Calculated properties

| crystal | space group | system | theory | mean specific surface energy [J m⁻²] | mean tensile surface stress averaged over in-plane directions [N/m] |
|---|---|---|---|---|---|
| UNiAl intermetallic | P-62m, No. 189 | (11-21) surface plane, Al termination above Ni and, on the other side, 2 Ni termination above 2 U | r2SCAN | 1.51 | 1.5 |